Simulation summary

compound & space group & functional & result \\
\hline
TeSe5 & C2 & PET-OMat-S+D3(BJ) (machine-learned potential) & G_VRH 14.79 GPa; E_Hill 37.67 GPa; VRH Poisson's ratio 0.274 \\
Ti3Fe5 & Im-3m & PET-OMat-S (machine-learned potential) & G_VRH 88.19 GPa; E_Hill 224.5 GPa; c11 287.4 GPa; c12 103.7 GPa; c44 85.84 GPa; VRH Poisson's ratio 0.273 \\
rhombohedral CuInSSe & R3m, No. 160 & PET-MAD-S 1.6 (machine-learned potential) & G_VRH 19.81 GPa; E_Hill 53.17 GPa; c11 103.7 GPa; c12 46.21 GPa; c13 27.61 GPa; c33 97.18 GPa \\
L12 Cu3Ag & - & PET-MAD-S 1.6 (machine-learned potential) & G_VRH 45.09 GPa; E_Hill 120.4 GPa; ΔE_mix vs. Fm-3m Ag and Fm-3m Cu 93.93 meV/atom; VRH Poisson's ratio 0.335; longitudinal sound speed in the polycrystalline material 4.366 km s⁻¹; shear sound speed (polycrystalline) 2.173 km s⁻¹ \\
monoclinic In3Se2S & Cm, No. 8 & PET-OMat-S+D3(BJ) (machine-learned potential) & G_VRH 15.96 GPa; E_Hill 40.23 GPa \\
tetragonal PtIr2Au3 & P4mm, No. 99 & PET-MAD-S 1.6 (machine-learned potential) & G_VRH 47.56 GPa; E_Hill 130.9 GPa; c11 292.6 GPa; c12 127.0 GPa; c13 136.5 GPa; c33 211.4 GPa \\
tetragonal ordered Si0.25Ge0.75 & P-4m2, No. 115 & MACE-MPA-0 (machine-learned potential) & G_VRH 43.49 GPa; E_Hill 109.7 GPa; ΔE_mix vs. Fd-3m Ge and Fd-3m Si 9.273 meV/atom; VRH Poisson's ratio 0.261; longitudinal sound speed in the polycrystalline material 5.434 km s⁻¹; shear sound speed (polycrystalline) 3.091 km s⁻¹ \\
trigonal ordered Sc0.5In0.5N & P3m1, No. 156 & r2SCAN+D3(BJ)-ATM & G_VRH 49.97 GPa; E_Hill 134.4 GPa; c11 234.2 GPa; c12 128.9 GPa; c13 111.3 GPa \\
orthorhombic HfZr2N4 & Imma, No. 74 & PET-MAD-S 1.6 (machine-learned potential) & G_VRH 99.24 GPa; E_Hill 259.0 GPa; maximum phonon frequency at Γ (simulation cell) 808.0 cm^-1; mixing energy relative to Hf3N4 and Zr3N4 in the Fd-3m structure -7.338 meV/atom; VRH Poisson's ratio 0.305; longitudinal sound speed in the polycrystalline material 6.912 km s⁻¹ \\
cubic CsRbPtCl6 & F-43m, No. 216 & MACE-MPA-0 (machine-learned potential) & G_VRH 5.93 GPa; E_Hill 14.68 GPa; maximum phonon frequency at Γ (simulation cell) 320.8 cm^-1; mixing energy relative to Rb2PtCl6 and Cs2PtCl6 in the Fm-3m structure 2.220 meV/atom; VRH Poisson's ratio 0.238; longitudinal sound speed in the polycrystalline material 2.205 km s⁻¹ \\
monoclinic MgZn4CdO6 & Cm, No. 8 & SevenNet-0 (machine-learned potential) & G_VRH 36.27 GPa; E_Hill 99.03 GPa; maximum phonon frequency at Γ (simulation cell) 527.0 cm^-1; mixing energy relative to MgZn5O6 and MgCd5O6 in the P31m structure 5.385 meV/atom \\
Si3Ge & Fmm2 & r2SCAN & G_VRH 49.62 GPa; E_Hill 124.1 GPa; VRH Poisson's ratio 0.250; longitudinal sound speed in the polycrystalline material 7.077 km s⁻¹; shear sound speed (polycrystalline) 4.083 km s⁻¹; Debye temperature (elastic) 482.5 K \\
Cu5Zn2 & C2/m & PET-OMat-S (machine-learned potential) & G_VRH 39.26 GPa; E_Hill 106.5 GPa \\
monoclinic ordered Hg0.375Zn0.625Se & Pm, No. 6 & MACE-MPA-0 (machine-learned potential) & G_VRH 18.28 GPa; E_Hill 48.75 GPa \\
monoclinic ordered ZrAs0.25P1.75 & Pm, No. 6 & PET-OMat-S (machine-learned potential) & G_VRH 80.26 GPa; E_Hill 196.6 GPa; maximum phonon frequency at Γ (simulation cell) 371.9 cm^-1; mixing energy relative to ZrAs2 and ZrP2 in the Pnma structure 14.22 meV/atom \\
monoclinic Hg3Bi2S2Cl8 & C2/m, No. 12 & r2SCAN+D3(BJ) & G_VRH 11.57 GPa; E_Hill 30.91 GPa; VRH Poisson's ratio 0.336 \\